Calculations on Y2Sc2AlN5 (No. 166) with DFT (PBEsol) yield a formation energy from the elements of -1.7 eV/atom.

With hybrid DFT (HSE06), we obtain for ordered VTa0.5Nb0.5C2 (No. 10) a formation energy from the elements of -0.6 eV/atom.

With hybrid DFT (HSE06), we obtain for CaMg3La2 (No. 123) (remark: doubtful: it includes the strain energy of another functional's geometry) a formation energy from the elements of -0.1 eV/atom.

Calculations on Cd2Mg5Te7 (No. 160) with DFT (r2SCAN) yield a formation energy from the elements of -0.9 eV/atom.

With WC, we obtain for In5AlAs3Bi3 (No. 156) (remark: doubtful: it includes the strain energy of another functional's geometry) a formation energy from the elements of 0.0 eV/atom.

With DFT (r2SCAN), we obtain for Heusler MnPd2In a formation energy from the elements of -0.6 eV/atom.

With SevenNet-l3i5 (machine-learned potential), we obtain for ScPbO2Cl (No. 107) a formation energy from the elements of -2.2 eV/atom.

With hybrid DFT (HSE06), we obtain for Ag3SO4F (No. 215) a formation energy from the elements of -1.0 eV/atom.

Calculations on TaSi2CGe2 (No. 44) with DFT (r2SCAN) yield a formation energy from the elements of 0.3 eV/atom.

Calculations on KSnH (No. 11) with DFT (r2SCAN) yield a formation energy from the elements of -0.3 eV/atom.

With r2SCAN+SOC, we obtain for NbTa2W3 (No. 123) a formation energy from the elements of -0.1 eV/atom.

Calculations on TaCoAl5 (No. 123) with optB86b-vdW yield a formation energy from the elements of -0.3 eV/atom.